Calculated properties

- β-phase Si3N4(0001) at coverages of 6.0 NH2 nm⁻² and 6.0 NH nm⁻², reaction N-H* + SiMe3(NHSiMe3) → N-SiMe2(NHSiMe3)* + CH4 (first ligand exchange), A_cell = 1.50 nm²: RPBE//r²SCAN+rVV10 (remark: r2SCAN+rVV10 missed its lab check on barriers) activation energy from the adsorbed state 2.90 eV, ΔE‡ relative to separated reactants 3.26 eV, reverse energy barrier from the product state before desorption 3.35 eV, overall energy barrier including desorption (largest rise from any state to a subsequent one) 3.26 eV
- uncharged 180° domain wall in an SnS-type monolayer of SnS, at -2% strain along the armchair axis with the other axis held, started on a row with an upper metal, two walls per 6 cells: r²SCAN+rVV10 (remark: not checked against measurements; the wall may be at a saddle, and functionals differ widely) σ_DW (negative if stripe domains are more stable) 44.43 meV/Å, peak polar displacement between the walls normalised to that of the uniformly polarised layer 0.92
- gas-phase dissociative electron attachment e⁻ + GaMe2(NiPr2) → GaMe(NiPr2)⁻ + CH3: PBE0-D3(BJ)//ωB97X-D3(BJ) (remark: not checked against measurements) thermochemical threshold at 0 K 2.00 eV
- aminated (001) surface of monoclinic HfO2 with 3.8 bridging NH2 and 3.8 bridging OH groups per nm², surface O atom (bonded to H and 2 Hf, and to Hf of the adsorbate; donating an H bond to O; 0.9 Å below the adsorbate-free surface's top heavy atom) beside the adsorbed product of the step N-H* + HfCl4 → N-HfCl3* + HCl, θ = 0.95 nm⁻²: r²SCAN ΔSCF on r²SCAN+rVV10 geometries (remark: its lab check passed, but had no case like this; the surface is metastable, as it has a lower form; the product may have lower forms) BE(O 1s) relative to E_vac of the surface prior to adsorption (single-line experimental calibration) 536.44 eV, O 1s relative binding energy (substrate line set to zero) 1.73 eV, O 1s core-level shift excluding final-state screening, relative to the same line of the substrate 0.97 eV, O 1s core-level shift from the substrate line (final-state part only) 0.76 eV